At the HISS level, a regular Ge-Ge bond with added F near the interface of nitrided GeO2 on Ge(001) (1.1 Å into the Ge from interface 2) (remark: one site in one model; not checked against measurements) shows a passivation reaction energy (negative if exothermic) exchanging atoms with F2 molecules (Fermi level at mid-gap of Ge) of -2.46 eV and a passivation reaction energy (negative if exothermic) from HF, releasing 1/2 H2 (Fermi level at mid-gap of Ge) of 0.58 eV.

At the HISS level, an N vacancy with added F near the interface of Al2O3 on GaN(0001) (0.9 Å into the GaN from interface 2, the N face, (000-1), of GaN against Al2O3) (remark: one site in one model; not checked against measurements) shows a passivation reaction energy (negative if exothermic) exchanging atoms with F2 molecules (Fermi level at mid-gap of GaN) of -4.98 eV and a passivation reaction energy (negative if exothermic) from HF, releasing 1/2 H2 (Fermi level at mid-gap of GaN) of -1.94 eV.

According to r2SCAN, a gallium dangling bond back-bonded to three N atoms with an F atom added, near the interface of Si₃N₄ on GaN(11̄00) (0.6 Å from interface 1 on the GaN side) (remark: one site in one model; the site was built around H, so may be tight; a lower structure may be missing; the passivant also bonds to other atoms; not checked against measurements) has a passivation reaction energy (negative if exothermic) exchanging atoms with F2 molecules (Fermi level at mid-gap of GaN) of -3.11 eV and a passivation reaction energy (negative if exothermic) from HF, releasing 1/2 H2 (Fermi level at mid-gap of GaN) of -0.29 eV.

At the HSE06 level, a V_O–F complex near the Si(001)/HfO₂ interface (6.5 Å inside the amorphous HfO₂ layer from interface 1, the top (001) Si face) (remark: one site in one model; a lower structure may be missing; not checked against measurements) shows a passivation reaction energy (negative if exothermic) exchanging atoms with F2 molecules (Fermi level at mid-gap of Si) of -5.52 eV and a passivation reaction energy (negative if exothermic) from HF, releasing 1/2 H2 (Fermi level at mid-gap of Si) of -2.61 eV.